Crystal, Symmetry, Functional, Volume [Å³ per atom]
Sn2ZrGeSi2N8, "Pm, monoclinic", MACE-MPA-0 (machine-learned potential), 13.8